Calculated properties

compound & symmetry & method & formation energy per atom [eV per atom] \\
\hline
Ca2MgTe3 & P-3m1 & WC & -1.4 \\
Y2InN & P63/mmc & DFT (PBEsol) & -1.1 \\